[PBEsol on HSE06 geometries] hexagonal boron nitride, complex of B on the N site and N on the B site, at the measured lattice, charge -1, spin 1/2, about C1 symmetry, nucleus: B with 3 N at 1.46 to 1.49 Å, 4.88 Å from the atom with the most spin (remark: this charge is never the stable one): ¹¹B Fermi contact term A_iso = 3.31 MHz, axial part b of the boron-11 hyperfine tensor (where A∥ = a + 2b) = 2.97 MHz, ¹¹B quadrupolar coupling constant CQ = 2.69 MHz, ∫(ρ↑ − ρ↓) dV over the atom's Voronoi cell = 0.040 electrons